individual Cl atom on the (0001) surface of Zr by PBEsol -> shortest distance to an Zr atom at the transition state of the lowest-barrier hop 2.56 angstrom, height h at the TS of the most favorable hop, above the top atom of the clean surface 1.79 angstrom, adatom local spin magnetic moment, magnitude, by Hirshfeld analysis at the saddle of the minimum-barrier hop 0.00 μB